HSE06 on r2SCAN geometries predicts that a Zn atom (bonded to 4 O; 2.91 Å from the defect) at interstitial H (charge +1; as a hydroxyl; nearest metals Zn at 2.4 Å, In at 2.5 Å, In at 2.8 Å, Ga at 2.9 Å and Zn at 2.9 Å) in a-InGaZnO (In:Ga:Zn = 1:3:2) (remark: such values missed their lab check; a learned potential made the glass) has a ⁶⁷Zn NMR quadrupolar coupling parameter C_Q of 19.3 MHz.
LAK on r2SCAN geometries predicts that a Zn atom (bonded to 4 O at 1.91 to 2.25 Å) in a-InGaZnO₄ at a low density of 4.75 g/cm³ (no defects, quench #8) (remark: such values missed their lab check; a learned potential made the glass) has a ⁶⁷Zn NMR quadrupolar coupling parameter C_Q of 33.5 MHz.
LAK on r2SCAN geometries predicts that a Zn atom (bonded to 4 O; to 5 O without the defect; 2.74 Å from the defect) at interstitial H (charge -1; as H on metal; nearest metals Zn at 1.7 Å, Zn at 1.8 Å, In at 2.7 Å, Zn at 2.7 Å and Zn at 2.9 Å) in amorphous In-Zn oxide (In:Zn = 1:3) (remark: such values missed their lab check; a learned potential made the glass; usually not the lowest form at this charge; the sign means little, as η is near 1) has a ⁶⁷Zn NMR quadrupolar coupling parameter C_Q of 26.8 MHz.
HSE06 on r2SCAN geometries predicts that a Zn atom (bonded to 4 O; 3.02 Å from the defect) at interstitial H (charge -1; as H on metal; nearest metals Zn at 1.7 Å, Zn at 1.7 Å, Ga at 2.8 Å, Zn at 3.0 Å and In at 3.1 Å) in amorphous In-Ga-Zn oxide (In:Ga:Zn = 5:1:6) (remark: such values missed their lab check; a learned potential made the glass; usually not the lowest form at this charge) has a ⁶⁷Zn NMR quadrupolar coupling parameter C_Q of 34.8 MHz.
r2SCAN with semicore states predicts that a Zn atom (bonded to 4 O at 1.91 to 2.04 Å) in amorphous Ga-Zn oxide (Ga:Zn = 2:1) (defect-free, quenched sample 2) (remark: such values missed their lab check; a learned potential made the glass) has a ⁶⁷Zn NMR quadrupolar coupling parameter C_Q of 25.4 MHz.
LAK on r2SCAN geometries gives a Zn atom (bonded to 4 O; 2.01 Å from the defect) at an O vacancy holding one H (charge +1; as H on metal; the missing O was bonded to 1 In, 1 Ga and 1 Zn; nearest metals Ga at 2.0 Å, Zn at 2.0 Å, In at 2.2 Å, In at 3.2 Å and In at 3.3 Å) in a-InGaZnO (In:Ga:Zn = 4:2:3) (remark: such values missed their lab check; a learned potential made the glass; includes a lasting rearrangement of the glass) a ⁶⁷Zn NMR quadrupolar coupling parameter C_Q of 36.9 MHz.
HSE06 on r2SCAN geometries predicts that a Zn atom (bonded to 4 O at 1.92 to 2.01 Å) in a-InGaZnO (In:Ga:Zn = 1:1:4) (no defects, quench #4) (remark: such values missed their lab check; a learned potential made the glass) has a ⁶⁷Zn NMR quadrupolar coupling parameter C_Q of 10.7 MHz.
LAK on r2SCAN geometries gives a Zn atom (bonded to 4 O; 3.82 Å from the defect) at interstitial H (charge -1; as a hydroxyl; nearest metals Zn at 2.2 Å, In at 2.5 Å, In at 2.6 Å, Ga at 2.7 Å and Zn at 2.7 Å) in a-InGaZnO (In:Ga:Zn = 2:2:1) (remark: such values missed their lab check; a learned potential made the glass; metals trap two of the electrons, and in HSE06 such forms are almost never as stable as charge +1; includes a lasting rearrangement of the glass) a ⁶⁷Zn NMR quadrupolar coupling parameter C_Q of -20.5 MHz.
DFT-r2SCAN predicts that a Zn atom (bonded to 4 O at 1.94 to 2.11 Å) in a-InGaZnO (In:Ga:Zn = 5:1:3) (no defects, quench #3) (remark: such values missed their lab check; a learned potential made the glass) has a ⁶⁷Zn NMR quadrupolar coupling parameter C_Q of 14.6 MHz and an electric field gradient asymmetry parameter of 0.77.
DFT-r2SCAN predicts that a Zn atom (bonded to 4 O; 2.92 Å from the defect) at an O vacancy (charge +2; the missing O was bonded to 1 In and 2 Zn; nearest metals In at 2.3 Å, Zn at 2.6 Å, Zn at 2.9 Å, Zn at 2.9 Å and Zn at 3.1 Å) in a-InGaZnO (In:Ga:Zn = 1:3:6) (remark: such values missed their lab check; a learned potential made the glass) has a ⁶⁷Zn NMR quadrupolar coupling parameter C_Q of -21.0 MHz and an electric field gradient asymmetry parameter of 0.23.
DFT-r2SCAN predicts that a Zn atom (bonded to 4 O; 3.95 Å from the defect) at an O vacancy (charge 0; the missing O was bonded to 2 Ga and 1 Zn; nearest metals Ga at 1.5 Å, Ga at 1.8 Å, Ga at 3.2 Å, Zn at 3.3 Å and Zn at 3.4 Å) in a-InGaZnO (In:Ga:Zn = 1:1:2) (remark: such values missed their lab check; a learned potential made the glass; includes a lasting rearrangement of the glass) has a ⁶⁷Zn NMR quadrupolar coupling parameter C_Q of -16.9 MHz and an electric field gradient asymmetry parameter of 0.55.
LAK on r2SCAN geometries gives a Zn atom (bonded to 4 O; 3.30 Å from the defect) at interstitial H (charge -1; as H on metal; nearest metals Zn at 1.7 Å, Zn at 1.9 Å, Ga at 2.4 Å, Ga at 3.2 Å and Zn at 3.3 Å) in amorphous Ga-Zn oxide (Ga:Zn = 1:1) (remark: such values missed their lab check; a learned potential made the glass; usually not the lowest form at this charge; the sign means little, as η is near 1) a ⁶⁷Zn NMR quadrupolar coupling parameter C_Q of -22.2 MHz.
DFT-r2SCAN gives a Zn atom (bonded to 4 O; to 5 O without the defect; 3.89 Å from the defect) at an O vacancy holding one H (charge +1; as H on metal; the missing O was bonded to 1 In and 2 Zn; nearest metals Zn at 2.0 Å, Zn at 2.2 Å, In at 2.5 Å, Zn at 3.0 Å and In at 3.1 Å) in a-InGaZnO (In:Ga:Zn = 2:1:3) (remark: such values missed their lab check; a learned potential made the glass) a ⁶⁷Zn NMR quadrupolar coupling parameter C_Q of -17.2 MHz and an electric field gradient asymmetry parameter of 0.37.
HSE06 on r2SCAN geometries gives a Zn atom (bonded to 5 O at 1.95 to 2.20 Å) in amorphous InZnO_x (In/Zn = 1/1) (no defects, quench #2) (remark: such values missed their lab check; a learned potential made the glass) a ⁶⁷Zn NMR quadrupolar coupling parameter C_Q of 12.1 MHz.
DFT-r2SCAN gives a Zn atom (bonded to 4 O; 3.73 Å from the defect) at an O vacancy holding one H (charge -1; as H on metal; the missing O was bonded to 4 Zn; nearest metals Zn at 1.4 Å, Zn at 1.6 Å, Zn at 1.8 Å, Zn at 2.2 Å and Zn at 3.6 Å) in amorphous GaZnO_x (Ga/Zn = 1/5) (remark: such values missed their lab check; a learned potential made the glass; metals trap two of the electrons, and in HSE06 such forms are almost never as stable as charge +1) a ⁶⁷Zn NMR quadrupolar coupling parameter C_Q of 19.2 MHz and an electric field gradient asymmetry parameter of 0.69.
HSE06 on r2SCAN geometries predicts that a Zn atom (bonded to 4 O and 1 H; to 5 O without the defect; 1.74 Å from the defect) at interstitial H (charge -1; as H on metal; nearest metals Zn at 1.6 Å, Zn at 1.7 Å, In at 3.0 Å, Zn at 3.3 Å and In at 3.4 Å) in amorphous InZnO_x (In/Zn = 2/1) (remark: such values missed their lab check; a learned potential made the glass; usually not the lowest form at this charge) has a ⁶⁷Zn NMR quadrupolar coupling parameter C_Q of 12.5 MHz.
HSE06 on r2SCAN geometries predicts that a Zn atom (bonded to 4 O; 2.98 Å from the defect) at an O vacancy holding one H (charge +1; as H on metal; the missing O was bonded to 2 In and 1 Ga; nearest metals In at 2.1 Å, In at 2.4 Å, Zn at 2.6 Å, Ga at 2.7 Å and Zn at 3.1 Å) in amorphous In-Ga-Zn oxide (In:Ga:Zn = 2:1:1) (remark: such values missed their lab check; a learned potential made the glass) has a ⁶⁷Zn NMR quadrupolar coupling parameter C_Q of 26.3 MHz.
LAK on r2SCAN geometries predicts that a Zn atom (bonded to 4 O; 3.82 Å from the defect) at an O vacancy (charge +2; the missing O was bonded to 1 In, 2 Ga and 1 Zn; nearest metals Zn at 2.0 Å, In at 2.1 Å, Ga at 2.2 Å, Ga at 2.3 Å and In at 3.7 Å) in a-InGaZnO (In:Ga:Zn = 3:1:2) (remark: such values missed their lab check; a learned potential made the glass; includes a lasting rearrangement of the glass) has a ⁶⁷Zn NMR quadrupolar coupling parameter C_Q of 12.7 MHz.
r2SCAN with semicore states gives a Zn atom (bonded to 4 O at 1.94 to 2.05 Å) in amorphous InZnO_x (In/Zn = 1/2) (no defects, quench #1) (remark: such values missed their lab check; a learned potential made the glass) a ⁶⁷Zn NMR quadrupolar coupling parameter C_Q of 20.5 MHz.
DFT-r2SCAN gives a Zn atom (bonded to 4 O; 2.80 Å from the defect) at an O vacancy holding two H (charge 0; as two H on metals; the missing O was bonded to 1 Ga and 3 Zn; nearest metals Zn at 1.6 Å, Ga at 1.9 Å, Zn at 1.9 Å, Zn at 3.0 Å and Zn at 3.2 Å) in amorphous GaZnO_x (Ga/Zn = 1/2) (remark: such values missed their lab check; a learned potential made the glass) a ⁶⁷Zn NMR quadrupolar coupling parameter C_Q of -25.3 MHz and an electric field gradient asymmetry parameter of 0.66.
DFT-r2SCAN gives a Zn atom (bonded to 4 O; 3.80 Å from the defect) at interstitial H (charge +1; as a hydroxyl; nearest metals In at 2.4 Å, Zn at 2.5 Å, In at 2.6 Å, Zn at 2.9 Å and In at 3.2 Å) in amorphous InZnO_x (In/Zn = 5/1) (remark: such values missed their lab check; a learned potential made the glass) a ⁶⁷Zn NMR quadrupolar coupling parameter C_Q of 20.9 MHz and an electric field gradient asymmetry parameter of 0.70.
HSE06 on r2SCAN geometries gives a Zn atom (with a share of the trapped electrons; neighbours O at 1.88, 2.03 and 2.26 Å; nearest metal Zn at 2.45 Å; 1.56 Å from the defect) at an O vacancy (charge 0; the missing O was bonded to 1 In and 3 Zn; nearest metals Zn at 1.5 Å, Zn at 1.6 Å, In at 2.0 Å, Zn at 3.1 Å and Ga at 3.6 Å) in a-InGaZnO (In:Ga:Zn = 2:1:2) (remark: such values missed their lab check; a learned potential made the glass; the sign means little, as η is near 1) a ⁶⁷Zn NMR quadrupolar coupling parameter C_Q of -29.2 MHz and an electric field gradient asymmetry parameter of 0.89.
r2SCAN with semicore states predicts that a Zn atom (bonded to 4 O at 1.93 to 2.10 Å) in amorphous InZnO_x (In/Zn = 1/5) (no defects, quench #1) (remark: such values missed their lab check; a learned potential made the glass; the sign means little, as η is near 1) has a ⁶⁷Zn NMR quadrupolar coupling parameter C_Q of -20.9 MHz.